Relaxed structures from a DFT study of interstitial Mo in Al7BN8 (Cm)

They can include metastable forms and reference structures, such as a clean host or a free molecule. Learned potentials proposed many of the starting structures, and made any amorphous part.

A periodic cell (Al42B6MoN48, charge +4), relaxed in r2SCAN with forces of up to 0.27 eV/Å left:
97
Lattice="9.7657 0 0.0055 4.8829 -9.1373 0.0027 -0.0177 0 -10.5579" pbc="T T T"
Al 4.82 -3.113 -10.551
Al 9.835 -9.073 -10.455
Al 4.988 -6.115 -10.528
Al 9.773 -6.115 -10.543
N 12.887 -6.048 -10.5
N 7.929 -3.03 -10.524
Al 9.89 -3.032 -10.538
N 3.133 -0.031 -10.538
Al 7.39 -4.72 -9.752
N 5.581 -1.571 -9.673
Al 2.488 -1.522 -9.686
N 10.396 -1.489 -9.679
Al 7.345 -7.706 -9.624
N 5.468 -7.65 -9.614
N 10.389 -7.579 -9.585
Al 12.26 -7.529 -9.578
Al 2.436 -4.585 -9.626
N 10.302 -4.586 -9.622
N 5.532 -4.548 -9.611
Mo 7.205 -2.438 -8.549
N 8.187 -1.144 -7.965
Al 4.873 -4.645 -7.871
Al 4.851 -1.432 -7.855
Al 10.092 -1.432 -7.876
N 7.928 -7.759 -7.795
Al 4.944 -7.589 -7.833
Al 9.832 -7.595 -7.822
N 12.8 -7.392 -7.751
N 2.995 -4.672 -7.793
Al 9.877 -4.546 -7.828
N 7.886 -4.42 -7.785
N 2.999 -1.421 -7.828
N 5.751 -9.069 -6.963
N 10.429 -9.133 -6.981
Al 7.355 -6.181 -6.958
N 5.535 -6.075 -6.976
N 10.574 -6.073 -6.987
B 12.215 -6.059 -6.97
N 5.738 -3.074 -7.032
Al 2.484 -3.047 -6.966
N 10.395 -3.005 -6.993
B 7.337 -9.076 -6.939
Al 12.249 -8.941 -6.894
B 7.218 -3.489 -6.674
N 12.738 -6.086 -5.387
N 7.843 -3.165 -5.354
N 2.994 -0.018 -5.401
Al 4.866 -6.101 -5.254
N 8.021 -6.146 -5.267
Al 9.77 -3.065 -5.261
N 3.137 -3.048 -5.258
Al 4.884 -0.009 -5.253
Al 9.896 -6.108 -5.234
Al 4.982 -3.047 -5.2
Al 0.124 -0.009 -5.224
N 8.006 -0.032 -5.196
Al 7.369 -7.629 -4.36
Al 12.248 -7.627 -4.357
N 10.385 -4.558 -4.351
Al 2.495 -4.537 -4.367
Al 2.481 -1.564 -4.366
N 10.369 -1.569 -4.353
N 10.379 -7.658 -4.327
N 5.487 -7.591 -4.341
Al 7.377 -4.723 -4.323
N 5.505 -4.596 -4.338
Al 7.391 -1.562 -4.306
N 5.515 -1.509 -4.345
Al 4.985 -7.632 -2.568
Al 9.803 -7.59 -2.578
Al 4.959 -4.57 -2.566
Al 9.891 -4.623 -2.578
Al 9.844 -1.592 -2.573
Al 4.949 -1.548 -2.601
N 7.909 -7.572 -2.513
N 12.8 -7.61 -2.524
N 7.973 -4.933 -2.528
N 3.065 -4.399 -2.518
N 7.974 -1.785 -2.509
N 3.057 -1.669 -2.515
Al 7.436 -3.388 -1.816
N 10.683 -9.12 -1.655
B 7.361 -6.222 -1.742
N 5.716 -6.106 -1.716
N 10.455 -6.124 -1.69
Al 12.28 -5.972 -1.667
B 2.47 -3.061 -1.729
N 10.617 -3.089 -1.719
N 5.612 -3.022 -1.663
Al 2.475 -0.055 -1.705
N 0.634 -0.039 -1.736
B 12.164 -8.543 -1.587
Al 7.039 -1.405 -0.626
N 12.764 -8.93 -0.267
N 7.897 -6.203 -0.14
N 2.987 -3.068 -0.113
Al 4.883 -9.127 -0.014

A periodic cell (Al42B6MoN48, charge +2, atomic moments summing to 1.7 μB), relaxed in r2SCAN with forces of up to 0.80 eV/Å left:
97
Lattice="9.7657 0 0.0055 4.8829 -9.1373 0.0027 -0.0177 0 -10.5579" pbc="T T T"
N 8.028 -3.075 -10.552
Al 5.005 -6.112 -10.548
Al 9.763 -6.126 -10.548
N 12.882 -6.108 -10.482
Al 9.885 -3.051 -10.544
N 3.138 -0.011 -10.545
Al 5.004 -0.036 -10.543
Al 2.461 -4.517 -9.843
N 5.485 -7.665 -9.679
Al 7.341 -7.663 -9.702
Al 12.246 -7.678 -9.703
N 5.55 -4.562 -9.714
Al 7.402 -4.58 -9.717
Al 7.365 -1.618 -9.651
Al 2.489 -1.481 -9.659
N 10.363 -7.624 -9.609
N 10.374 -4.611 -9.614
N 5.482 -1.577 -9.618
N 10.379 -1.522 -9.624
N 3.322 -4.08 -8.148
N 12.917 -7.943 -7.951
Al 5.037 -7.698 -7.897
Al 9.627 -7.736 -7.913
Al 9.724 -4.561 -7.868
Al 5.251 -4.489 -7.924
Al 9.836 -1.581 -7.863
Al 4.932 -1.52 -7.857
N 7.777 -7.762 -7.819
N 7.814 -4.491 -7.812
N 7.939 -1.814 -7.809
N 3.029 -1.294 -7.793
B 2.931 -5.193 -7.535
N 10.435 -9.12 -6.988
N 10.167 -6.169 -6.975
N 5.433 -6.098 -7
Al 7.338 -6.131 -6.965
B 7.346 -3.079 -6.982
N 10.432 -3.105 -6.996
N 5.74 -2.996 -6.973
Al 2.475 -2.842 -6.954
Al 7.383 -0.29 -6.987
N 0.81 -0.061 -6.995
B 2.419 -0.014 -7.001
Mo 11.996 -6.783 -6.648
N 7.877 -3.084 -5.392
N 2.977 -0.016 -5.399
N 3.117 -3.082 -5.262
Al 9.766 -3.085 -5.263
Al 4.866 -0.021 -5.261
N 7.979 -0.018 -5.255
Al 4.943 -6.117 -5.191
N 7.877 -6.122 -5.21
Al 5 -3.06 -5.241
Al 0.114 -0.037 -5.25
Al 9.699 -6.109 -5.129
N 12.825 -6.182 -4.973
Al 2.489 -1.565 -4.356
N 10.374 -1.583 -4.362
N 5.497 -1.511 -4.36
N 5.482 -7.653 -4.327
N 10.38 -7.653 -4.342
Al 7.339 -7.643 -4.327
N 5.487 -4.584 -4.335
Al 7.346 -4.599 -4.327
N 10.361 -4.585 -4.338
Al 2.476 -4.527 -4.27
Al 7.374 -1.549 -4.345
Al 12.257 -7.787 -4.128
Al 4.955 -4.569 -2.559
Al 4.959 -1.552 -2.581
Al 9.843 -1.544 -2.578
Al 4.975 -7.667 -2.541
Al 9.823 -7.632 -2.539
N 7.921 -7.516 -2.513
N 7.924 -4.728 -2.51
Al 9.835 -4.598 -2.546
N 3.041 -4.444 -2.47
N 3.045 -1.661 -2.547
N 7.929 -1.432 -2.527
N 12.826 -7.815 -2.388
N 5.708 -6.114 -1.743
B 7.346 -6.116 -1.728
N 10.443 -6.118 -1.702
Al 12.281 -6.119 -1.679
N 5.558 -3.054 -1.724
Al 7.392 -3.072 -1.709
N 10.596 -3.064 -1.734
B 2.472 -3.031 -1.735
B 7.354 -0.058 -1.675
N 0.675 -0.047 -1.711
Al 2.509 -0.034 -1.706
N 5.712 -0.028 -1.731
N 2.993 -2.995 -0.202
N 7.895 -6.129 -0.139
N 7.861 -0.083 -0.129
Al 4.894 -3.054 -0.02
Al 9.762 -0.042 -0.003

A periodic cell (Al42B6MoN48), relaxed in r2SCAN with forces of up to 0.29 eV/Å left:
97
Lattice="9.7657 0 0.0055 4.8829 -9.1373 0.0027 -0.0177 0 -10.5579" pbc="T T T"
Al 9.76 -6.119 -10.551
Al 9.9 -9.134 -10.538
Al 5.02 -6.123 -10.521
N 12.917 -6.105 -10.529
Al 4.907 -3.07 -10.536
Al 9.916 -3.058 -10.541
N 8.033 -3.047 -10.522
N 3.156 -0.012 -10.539
Al 9.76 -0.025 -10.547
Al 7.374 -1.471 -9.798
Al 2.491 -4.612 -9.68
Al 7.398 -4.596 -9.686
N 10.401 -4.609 -9.676
Al 2.552 -1.52 -9.675
N 10.471 -1.527 -9.695
N 5.485 -7.673 -9.609
Al 7.373 -7.69 -9.628
N 10.39 -7.601 -9.62
Al 12.273 -7.588 -9.632
N 5.503 -4.572 -9.601
N 5.506 -1.546 -9.632
N 8.264 -0.829 -8.249
N 8.064 -4.888 -7.973
Al 9.839 -7.648 -7.851
Al 4.799 -4.692 -7.872
Al 9.92 -4.617 -7.892
Al 10.046 -1.459 -7.907
N 7.94 -7.862 -7.789
Al 4.928 -7.642 -7.838
N 12.788 -7.342 -7.765
N 2.936 -4.706 -7.818
Al 4.941 -1.536 -7.845
N 3.005 -1.412 -7.801
B 7.778 -1.986 -7.616
N 5.771 -9.116 -6.97
Al 12.264 -8.942 -6.961
Al 7.385 -6.294 -6.977
N 5.544 -6.122 -6.981
N 10.588 -6.121 -6.989
B 12.201 -6.076 -7.013
Al 2.521 -3.058 -6.959
N 5.235 -3.139 -6.96
N 10.398 -3.05 -6.982
B 2.486 -0.027 -6.997
N 5.56 -0.019 -6.99
Mo 7.216 -3.471 -6.786
N 12.763 -6.083 -5.374
N 3.021 -0.029 -5.375
N 12.916 -9.135 -5.252
Al 4.888 -6.109 -5.255
Al 4.905 -0.028 -5.264
N 8.006 -6.118 -5.239
Al 9.895 -6.112 -5.245
N 3.03 -3.063 -5.184
Al 9.837 -3.05 -5.197
Al 0.148 -0.006 -5.245
Al 4.863 -3.084 -5.144
N 7.979 -3.113 -4.949
N 10.398 -7.659 -4.354
Al 12.278 -7.634 -4.355
N 5.52 -7.601 -4.343
Al 7.397 -7.628 -4.344
Al 2.481 -4.58 -4.32
N 5.498 -4.619 -4.312
N 10.391 -4.592 -4.32
Al 2.494 -1.542 -4.323
N 5.504 -1.535 -4.345
Al 7.396 -1.473 -4.301
N 10.403 -1.524 -4.321
Al 7.383 -4.703 -4.195
Al 4.975 -7.638 -2.57
Al 9.856 -7.624 -2.577
Al 4.979 -1.546 -2.555
Al 9.852 -1.513 -2.555
N 12.827 -7.731 -2.542
N 7.945 -7.52 -2.515
Al 4.963 -4.584 -2.531
Al 9.861 -4.61 -2.546
N 3.057 -4.458 -2.493
N 3.066 -1.669 -2.498
N 7.937 -1.377 -2.484
N 7.946 -4.765 -2.418
B 12.257 -9.116 -1.729
N 5.723 -6.117 -1.711
B 7.37 -6.132 -1.675
N 10.452 -6.124 -1.701
Al 12.289 -6.115 -1.69
B 2.489 -3.066 -1.715
N 5.578 -3.064 -1.698
Al 7.417 -3.059 -1.699
N 10.609 -3.061 -1.739
N 0.686 -0.004 -1.707
Al 2.523 -0.018 -1.696
N 5.718 -0.006 -1.741
N 12.76 -9.086 -0.228
N 7.875 -6.155 -0.129
N 3.038 -3.074 -0.127

A periodic cell (Al42B6MoN48, charge -2, atomic moments summing to 1.6 μB), relaxed in r2SCAN with forces of up to 0.64 eV/Å left:
97
Lattice="9.7657 0 0.0055 4.8829 -9.1373 0.0027 -0.0177 0 -10.5579" pbc="T T T"
Al 7.393 -4.607 -9.803
Al 7.392 -1.487 -9.802
Al 2.509 -4.581 -9.713
N 5.502 -4.563 -9.695
N 10.422 -4.584 -9.738
Al 2.51 -1.512 -9.713
N 5.501 -1.527 -9.694
N 10.423 -1.508 -9.739
N 5.483 -7.657 -9.646
Al 7.368 -7.676 -9.64
N 10.367 -7.572 -9.643
Al 12.251 -7.554 -9.637
N 8.092 -4.895 -8.12
N 8.093 -1.196 -8.121
Al 9.919 -4.641 -7.959
Al 9.92 -1.449 -7.959
Al 4.939 -7.605 -7.876
Al 9.821 -7.624 -7.873
N 2.988 -4.695 -7.858
Al 4.896 -4.607 -7.924
Al 4.896 -1.482 -7.924
N 2.989 -1.397 -7.857
N 7.916 -7.825 -7.801
N 12.798 -7.405 -7.797
N 5.402 -3.044 -7.122
Mo 7.55 -3.045 -7.103
N 10.365 -3.045 -7.073
N 5.732 -9.113 -7.034
Al 12.28 -9.066 -7.006
Al 7.397 -6.163 -7.008
N 5.548 -6.088 -7.031
N 10.615 -6.114 -7.032
B 12.23 -6.091 -7.03
Al 2.512 -3.047 -7.011
B 2.465 -0.002 -7.036
N 5.548 -0.003 -7.03
N 12.774 -6.067 -5.436
N 3.009 -0.026 -5.44
Al 5.019 -9.134 -5.293
Al 9.772 -9.132 -5.307
N 12.911 -9.062 -5.259
N 8.028 -6.165 -5.261
Al 4.889 -6.096 -5.311
Al 9.902 -6.094 -5.291
N 3.158 -3.046 -5.281
Al 5.125 -3.045 -5.291
B 7.729 -3.045 -5.267
Al 9.81 -3.046 -5.247
Al 7.391 -7.656 -4.389
N 5.517 -7.593 -4.391
N 10.399 -7.635 -4.388
Al 12.273 -7.573 -4.386
N 10.448 -4.583 -4.404
Al 2.543 -4.532 -4.394
Al 2.543 -1.561 -4.393
N 10.447 -1.507 -4.403
N 5.465 -4.638 -4.338
N 5.464 -1.452 -4.339
Al 7.343 -4.782 -4.22
Al 7.343 -1.309 -4.22
N 8.184 -3.047 -3.883
Al 9.78 -4.581 -2.653
Al 9.781 -1.512 -2.652
Al 4.949 -7.631 -2.615
N 7.928 -7.595 -2.566
Al 9.832 -7.598 -2.612
N 12.809 -7.636 -2.563
Al 4.959 -4.575 -2.571
Al 4.959 -1.516 -2.57
N 3.049 -4.421 -2.534
N 3.047 -1.673 -2.534
N 7.89 -4.956 -2.416
N 7.891 -1.138 -2.415
Al 7.46 -3.046 -1.945
N 10.427 -6.081 -1.758
B 2.468 -3.048 -1.78
N 5.596 -3.046 -1.775
N 10.584 -3.046 -1.807
N 0.661 -0.01 -1.763
N 10.567 -9.087 -1.741
B 12.239 -9.035 -1.696
B 7.356 -6.196 -1.699
N 5.686 -6.141 -1.744
Al 12.261 -6.051 -1.723
Al 2.495 -0.043 -1.729
N 12.752 -9.031 -0.167
N 7.869 -6.2 -0.17
N 3.034 -3.047 -0.172
Al 4.94 -3.046 -0.052
N 8.028 -3.046 -0.104
Al 9.905 -3.046 -0.057
Al 4.881 -9.135 -0.046
Al 9.895 -9.107 -0.005
Al 5.013 -6.121 -0.009
Al 9.765 -6.095 -0.044
N 12.912 -6.083 0.001
N 3.146 -0.009 -0.004

A periodic cell (Al42B6MoN48, charge -4), relaxed in r2SCAN with forces of up to 0.21 eV/Å left:
97
Lattice="9.7657 0 0.0055 4.8829 -9.1373 0.0027 -0.0177 0 -10.5579" pbc="T T T"
Al 4.88 -9.119 -10.548
N 8.03 -9.062 -10.509
Al 9.897 -9.102 -10.492
Al 9.97 -3.034 -10.548
Al 9.655 -6.026 -10.382
Al 7.349 -4.67 -9.816
N 10.598 -4.545 -9.772
Al 2.67 -4.59 -9.666
N 5.384 -4.563 -9.748
Al 7.387 -1.56 -9.681
N 10.484 -1.462 -9.713
N 5.53 -7.628 -9.631
N 10.414 -7.59 -9.615
Al 12.272 -7.586 -9.604
Al 2.566 -1.458 -9.648
N 5.495 -1.544 -9.617
Al 7.448 -7.508 -9.536
N 8.554 -5.765 -8.599
N 8.143 -1.204 -8.064
Al 5.011 -7.523 -7.85
Al 9.722 -7.506 -7.871
Al 10.377 -4.705 -7.898
Al 5.781 -4.326 -7.896
Mo 8.261 -3.555 -7.909
Al 9.961 -1.399 -7.929
N 12.87 -7.413 -7.767
N 2.782 -4.723 -7.777
Al 4.963 -1.454 -7.805
N 3.071 -1.449 -7.808
N 7.871 -7.938 -7.673
N 5.719 -9.083 -6.977
N 10.422 -9.061 -6.989
Al 12.271 -9.048 -7.022
Al 7.525 -6.058 -7.04
B 12.258 -6.113 -6.977
N 5.623 -6.001 -7.029
Al 2.54 -3.054 -6.972
N 10.479 -2.919 -7.035
B 2.443 -0.003 -6.957
N 10.698 -6.226 -6.893
N 5.546 -2.877 -6.737
B 7.103 -3.187 -6.366
Al 9.548 -3.125 -5.438
N 2.957 -0.059 -5.357
Al 9.735 -9.093 -5.28
Al 4.899 -6.053 -5.338
Al 9.843 -6.068 -5.257
N 12.79 -6.072 -5.35
Al 0.065 -0.021 -5.279
N 12.836 -9.119 -5.247
N 7.981 -6.14 -5.216
N 3.039 -3.046 -5.185
Al 4.872 -3.001 -5.076
N 7.677 -2.987 -4.933
N 5.458 -7.597 -4.398
Al 7.335 -7.638 -4.399
Al 12.235 -7.601 -4.37
Al 2.429 -4.551 -4.353
N 10.324 -4.528 -4.362
N 10.271 -1.579 -4.383
N 10.362 -7.61 -4.325
Al 7.307 -4.67 -4.298
N 5.43 -4.601 -4.317
Al 2.381 -1.563 -4.347
N 5.404 -1.41 -4.273
Al 7.274 -1.368 -4.226
Al 4.914 -7.619 -2.624
Al 9.81 -7.578 -2.551
N 7.896 -7.534 -2.589
Al 4.908 -4.564 -2.554
Al 9.813 -4.587 -2.569
Al 9.809 -1.497 -2.59
N 12.775 -7.707 -2.533
N 7.895 -4.728 -2.528
N 3.003 -4.433 -2.503
N 2.994 -1.625 -2.502
Al 4.901 -1.482 -2.522
N 7.899 -1.317 -2.459
N 5.656 -6.111 -1.798
B 7.326 -6.127 -1.79
N 10.59 -3.022 -1.77
N 5.525 -9.112 -1.733
Al 7.366 -9.1 -1.667
N 10.567 -9.109 -1.694
B 12.23 -9.11 -1.677
N 10.375 -6.081 -1.658
Al 12.209 -6.085 -1.67
B 2.449 -3.016 -1.724
N 5.548 -3.023 -1.748
Al 7.395 -3.043 -1.747
N 7.796 -6.147 -0.363
N 12.757 -9.109 -0.16
N 3.044 -2.991 -0.166
N 8.106 -3.05 -0.054
Al 5.02 -6.134 -0.018
N 12.932 -6.142 0.004
Al 4.911 -3.021 -0.02

A periodic cell (Al42B6MoN48, charge -4, atomic moments summing to 1.3 μB), relaxed in r2SCAN with forces of up to 0.40 eV/Å left:
97
Lattice="9.7657 0 0.0055 4.8829 -9.1373 0.0027 -0.0177 0 -10.5579" pbc="T T T"
N 8.028 -9.091 -10.517
Al 9.897 -9.11 -10.492
Al 9.691 -6.025 -10.451
Al 7.377 -4.621 -9.782
N 10.581 -4.53 -9.822
Al 12.259 -7.57 -9.656
Al 2.654 -4.584 -9.739
N 5.402 -4.563 -9.735
Al 7.393 -1.559 -9.678
N 10.467 -1.466 -9.703
N 5.516 -7.633 -9.642
Al 7.413 -7.579 -9.586
N 10.385 -7.572 -9.619
Al 2.552 -1.47 -9.643
N 5.495 -1.545 -9.594
N 8.599 -5.543 -8.451
Al 10.401 -4.743 -7.977
N 8.135 -1.229 -8.036
Al 4.983 -7.533 -7.867
Al 9.745 -7.525 -7.859
Al 5.74 -4.36 -7.876
Al 9.964 -1.405 -7.922
N 12.851 -7.425 -7.826
N 2.741 -4.711 -7.848
Mo 8.219 -3.467 -7.833
Al 4.937 -1.472 -7.791
N 3.03 -1.444 -7.786
N 7.877 -7.907 -7.719
N 5.719 -9.084 -6.986
B 7.33 -9.136 -6.968
N 10.417 -9.079 -6.993
Al 12.272 -9.038 -7.015
Al 7.512 -6.078 -7.03
B 12.267 -6.121 -7.005
N 5.623 -6.033 -7.032
Al 2.513 -3.082 -6.957
N 10.414 -2.994 -7.037
N 10.686 -6.217 -6.907
N 5.507 -2.902 -6.732
B 7.041 -3.207 -6.314
N 12.804 -6.076 -5.505
N 2.965 -0.045 -5.373
Al 4.944 -9.132 -5.274
Al 9.75 -9.102 -5.27
Al 4.892 -6.057 -5.335
Al 9.594 -3.094 -5.344
N 12.837 -9.082 -5.238
N 8.001 -6.134 -5.224
Al 9.871 -6.089 -5.244
N 3.015 -3.083 -5.172
Al 4.845 -3.016 -5.067
N 7.692 -2.982 -4.912
N 5.471 -7.588 -4.386
Al 7.35 -7.628 -4.384
N 10.333 -4.54 -4.361
N 10.291 -1.551 -4.386
N 10.372 -7.623 -4.325
Al 12.27 -7.511 -4.318
Al 7.315 -4.67 -4.287
N 5.433 -4.605 -4.311
Al 12.234 -4.649 -4.293
Al 2.402 -1.568 -4.349
N 5.406 -1.427 -4.274
Al 7.281 -1.35 -4.224
Al 4.897 -7.61 -2.611
Al 9.83 -7.591 -2.552
N 7.908 -7.521 -2.565
Al 9.83 -4.585 -2.57
Al 9.807 -1.487 -2.592
N 12.774 -7.85 -2.469
N 7.903 -4.746 -2.51
Al 4.894 -4.57 -2.546
N 3 -1.59 -2.511
Al 4.902 -1.489 -2.52
N 7.904 -1.354 -2.46
N 3.01 -4.301 -2.443
N 5.68 -6.109 -1.776
B 7.338 -6.127 -1.763
Al 12.252 -6.089 -1.814
Al 7.392 -3.055 -1.762
N 10.589 -3 -1.784
N 5.531 -9.109 -1.73
Al 7.369 -9.097 -1.68
N 10.564 -9.129 -1.685
N 10.397 -6.088 -1.682
B 2.466 -2.986 -1.726
N 5.549 -3.027 -1.737
B 7.364 -0.004 -1.679
N 7.819 -6.147 -0.294
N 12.75 -9.131 -0.135
N 12.927 -6.135 -0.064
N 3.051 -2.963 -0.149
N 8.099 -3.043 -0.077
Al 4.886 -9.124 -0.001
Al 5.01 -6.125 -0.02
Al 4.914 -3.02 -0.011
Al 9.973 -3.018 -0.026

A periodic cell (Al42B6MoN48, charge +6), relaxed in r2SCAN with forces of up to 0.27 eV/Å left:
97
Lattice="9.7657 0 0.0055 4.8829 -9.1373 0.0027 -0.0177 0 -10.5579" pbc="T T T"
Al 9.725 -6.044 -10.548
Al 9.735 -0.05 -10.549
N 7.942 -3.019 -10.364
Al 7.091 -1.378 -9.907
Al 2.664 -4.697 -9.662
Al 7.171 -4.652 -9.705
Al 2.849 -1.504 -9.711
N 5.293 -1.531 -9.66
N 5.47 -7.701 -9.612
Al 7.336 -7.65 -9.615
Al 12.226 -7.582 -9.648
N 10.344 -7.546 -9.612
N 5.344 -4.584 -9.616
N 10.407 -4.524 -9.622
N 10.418 -1.588 -9.589
Mo 8.831 -2.817 -8.663
N 7.978 -1.381 -8.091
Al 4.934 -7.56 -7.857
N 3.028 -1.657 -7.896
Al 9.83 -7.676 -7.842
N 12.81 -7.49 -7.784
N 2.904 -4.786 -7.769
Al 10.645 -4.752 -7.824
Al 4.872 -4.627 -7.826
N 7.815 -4.29 -7.775
Al 4.919 -1.557 -7.82
Al 1.177 -1.306 -7.814
N 7.929 -7.671 -7.721
N 10.396 -3.008 -7.132
Al 12.239 -9.06 -6.963
N 5.553 -6.062 -6.984
N 5.532 -0.065 -7.003
N 5.819 -8.924 -6.893
N 10.629 -6.27 -6.909
B 12.252 -6.293 -6.878
Al 7.39 -6.04 -6.933
Al 2.619 -3.143 -6.93
N 5.627 -3.105 -6.945
B 7.29 -8.616 -6.689
B 7.069 -3.369 -6.692
N 7.884 -9.027 -5.37
N 12.775 -6.15 -5.391
N 7.791 -3.087 -5.424
Al 9.787 -9.122 -5.251
Al 9.72 -3.057 -5.33
N 7.99 -0.038 -5.274
Al 4.959 -9.113 -5.215
Al 4.901 -6.105 -5.239
N 7.993 -6.062 -5.225
Al 9.855 -6.127 -5.211
Al 4.95 -3.05 -5.151
N 3.096 -3.05 -5.228
Al 2.465 -4.594 -4.416
N 10.354 -4.541 -4.423
N 10.346 -1.559 -4.435
Al 2.457 -1.505 -4.428
Al 7.332 -1.498 -4.352
Al 12.249 -7.676 -4.343
N 5.491 -7.595 -4.319
N 10.379 -7.645 -4.325
Al 7.358 -7.522 -4.273
N 5.492 -4.598 -4.333
Al 7.351 -4.625 -4.28
N 5.471 -1.495 -4.349
Al 4.938 -7.647 -2.558
Al 9.835 -7.587 -2.561
Al 4.969 -4.573 -2.569
Al 9.822 -4.609 -2.629
N 3.041 -4.426 -2.6
N 3.041 -1.672 -2.597
Al 4.974 -1.53 -2.572
Al 9.807 -1.495 -2.641
N 12.789 -7.754 -2.526
N 7.916 -7.469 -2.471
N 7.925 -4.698 -2.465
N 7.911 -1.424 -2.515
B 2.432 -3.054 -2.199
N 10.654 -3.046 -1.949
B 12.206 -9.075 -1.753
N 10.578 -9.127 -1.73
N 5.703 -6.107 -1.724
B 7.317 -6.125 -1.714
N 10.415 -6.064 -1.696
Al 12.245 -6.096 -1.739
N 5.564 -3.053 -1.687
Al 7.407 -3.058 -1.717
N 0.641 -0.042 -1.707
Al 2.469 -0.004 -1.733
N 12.733 -9.091 -0.182
Al 10.802 -3.056 -0.153
N 7.842 -6.096 -0.075
N 7.997 -9.09 -0.002
Al 9.841 -9.027 -0.022
Al 4.996 -6.187 -0.006
N 12.911 -6.152 -0.023
N 2.946 -3.11 -0.018
Al 4.827 -3.098 -0.041

A periodic cell (Al42B6MoN48, charge -3, atomic moments summing to 2.3 μB), relaxed in r2SCAN with forces of up to 0.41 eV/Å left:
97
Lattice="9.7657 0 0.0055 4.8829 -9.1373 0.0027 -0.0177 0 -10.5579" pbc="T T T"
Al 7.392 -4.589 -9.787
Al 7.391 -1.503 -9.785
Al 2.505 -4.588 -9.704
N 5.499 -4.57 -9.702
N 10.422 -4.583 -9.74
Al 2.505 -1.505 -9.704
N 5.498 -1.52 -9.702
N 10.423 -1.51 -9.74
N 5.477 -7.662 -9.647
Al 7.363 -7.67 -9.636
N 10.362 -7.567 -9.644
Al 12.247 -7.56 -9.633
N 8.112 -4.903 -8.129
N 8.113 -1.186 -8.129
Al 4.935 -7.623 -7.873
Al 9.818 -7.606 -7.87
N 3.008 -4.74 -7.869
Al 4.898 -4.628 -7.932
Al 9.922 -4.595 -7.945
Al 4.898 -1.461 -7.932
Al 9.923 -1.496 -7.945
N 3.01 -1.352 -7.868
N 7.912 -7.813 -7.799
N 12.795 -7.417 -7.796
N 5.239 -3.044 -7.124
Mo 7.435 -3.045 -7.076
N 10.549 -3.046 -7.111
N 5.731 -9.124 -7.037
N 10.433 -9.125 -7.027
Al 12.284 -9.082 -7.005
N 5.551 -6.101 -7.031
Al 7.401 -6.147 -7.008
N 10.614 -6.103 -7.034
B 12.232 -6.089 -7.042
Al 2.649 -3.047 -7.024
B 2.466 -0.005 -7.048
N 12.778 -6.067 -5.432
Al 9.89 -3.046 -5.352
N 3.013 -0.026 -5.436
Al 9.773 -9.129 -5.307
N 12.909 -9.058 -5.255
N 8.027 -6.17 -5.258
Al 4.89 -6.1 -5.311
Al 9.9 -6.083 -5.295
Al 5.115 -3.045 -5.28
Al 0.134 -0.007 -5.3
N 3.164 -3.045 -5.246
B 7.861 -3.046 -5.246
Al 7.387 -7.657 -4.39
N 5.513 -7.6 -4.39
N 10.394 -7.628 -4.387
Al 12.268 -7.572 -4.387
N 10.453 -4.578 -4.406
Al 2.543 -4.534 -4.386
Al 2.541 -1.558 -4.386
N 10.451 -1.513 -4.406
N 5.465 -4.641 -4.337
N 5.464 -1.449 -4.337
Al 7.345 -4.763 -4.233
Al 7.345 -1.329 -4.234
N 8.151 -3.047 -3.807
Al 9.756 -4.561 -2.67
Al 9.756 -1.532 -2.67
Al 4.939 -7.639 -2.615
N 7.92 -7.606 -2.565
Al 9.822 -7.59 -2.613
N 12.801 -7.625 -2.562
Al 4.964 -4.581 -2.569
Al 4.963 -1.51 -2.568
N 3.053 -4.421 -2.525
N 3.05 -1.673 -2.525
N 7.875 -4.977 -2.417
N 7.875 -1.117 -2.417
Al 7.449 -3.046 -1.955
N 10.414 -6.069 -1.762
B 2.466 -3.048 -1.774
N 5.586 -3.045 -1.771
N 10.588 -3.046 -1.807
N 0.648 -0.023 -1.768
N 10.558 -9.075 -1.738
B 12.23 -9.027 -1.693
N 5.677 -6.153 -1.74
B 7.348 -6.204 -1.696
Al 12.249 -6.045 -1.723
Al 2.483 -0.049 -1.729
N 12.742 -9.034 -0.164
N 7.86 -6.196 -0.167
N 3.036 -3.047 -0.16
N 8.032 -3.046 -0.118
Al 9.908 -3.046 -0.059
Al 9.887 -9.101 -0.005
Al 5.005 -6.128 -0.008
Al 9.755 -6.085 -0.041
N 12.903 -6.089 -0.001
Al 4.938 -3.045 -0.047
N 3.137 -0.003 -0.006
Al 9.754 -0.008 -0.04
